DFT results

[LDA (VWN)] tetragonal RuCuGa2 (space group No. 123): electronic density of states near the Fermi level (within about 0.2 eV) = 0.501 states/eV per atom
[HSE06] tetragonal KGaGeS4 (space group No. 82): calculated minimum direct energy gap = 3.973 eV, G_H = 14.09 GPa, Young's modulus (Voigt–Reuss–Hill average) = 35.59 GPa, elastic tensor component C11 = 54.01 GPa, elastic tensor component C12 = 13.49 GPa, elastic tensor component C13 = 16.53 GPa
[PET-OMAD-S (machine-learned potential)] tetragonal BaAl2AgSi (space group No. 107): compression modulus = 62 GPa
[HSE06] KNa2P (space group Pmmn), -0.75% biaxial strain in the (001) plane (remark: without LO-TO splitting): highest-frequency Γ mode without LO–TO splitting = 238 cm-1
[LAK] monoclinic Zr6AlGa2C3 (space group No. 12) (remark: doubtful: it includes the strain energy of another functional's geometry): E_f = -0.75 eV atom⁻¹
[PBEsol] monoclinic AlNbO4 (space group No. 13) (remark: without LO-TO splitting): highest-frequency Γ mode without LO–TO splitting = 828 cm-1
[r²SCAN] tetragonal Co4Al3Ge (space group No. 123), (001) in-plane biaxial strain of -2%: magnetic moment = 0.21 μB per atom
[HSE06] IrPdO2 (space group R-3m): electronic density of states near the Fermi level (within about 0.2 eV) = 0.112 states/eV per atom, G_H = 64.70 GPa, Young's modulus (Voigt–Reuss–Hill average) = 176.4 GPa, elastic tensor component C11 = 293.2 GPa, elastic tensor component C12 = 137.5 GPa, elastic tensor component C13 = 172.7 GPa
[SevenNet-l3i5 (machine-learned potential)] orthorhombic ScZrNi2 (space group No. 38): min. optical phonon freq. at Γ (imag. as negative) = 116.4 cm-1
[DD-RSH-CAM] Pb3SrNb2O9 (space group P-3m1), on the lattice of Ba3SrNb2O9: calculated minimum direct energy gap = 4.808 eV
[r2SCAN+rVV10] orthorhombic Fr4Au4SeS3 (space group No. 44): harmonic average of the effective mass of holes over crystal directions = 0.896 mₑ, mixing energy relative to FrAuSe and FrAuS in the Cmcm structure = 1.022 meV per atom
[PBEsol] trigonal Al4PAsSb2 (space group No. 156): transverse acoustic velocity v_T in polycrystalline form = 2.950 km s⁻¹, Debye temperature from elastic wave velocities = 333.7 K
[PBEsol] Cu3Au-type Mn3Ge, +2% (001) biaxial strain, out-of-plane dimension fixed: min. optical phonon freq. at Γ (imag. as negative) = 172.6 cm-1
[PBEsol] tetragonal CaZn3O4 (space group No. 115): harmonic average of the effective mass of holes over crystal directions = 1.769 mₑ, G_H = 24.00 GPa, Young's modulus (Voigt–Reuss–Hill average) = 67.67 GPa, elastic tensor component C11 = 195.6 GPa, elastic tensor component C12 = 77.40 GPa
[WC] hexagonal TiRhAs (space group No. 189) (remark: doubtful: it includes the strain energy of another functional's geometry): E_f = -0.86 eV atom⁻¹
[PET-OMat-S (machine-learned potential)] cubic SnCoGe (space group No. 216): compression modulus = 104 GPa